Simulation summary

NiVP in P4/nmm, #129 / r²SCAN / modulus of rigidity: 99 GPa / tensile modulus: 258 GPa